Computed values

## radium calcium platinum oxide Ra2CaPtO6 in Fm-3m, No. 225, neutral vacant calcium site, 40-site supercell, all Δμ = 0 relative to the elemental phases
GGA-PBEsol results
formation energy: 7.70 eV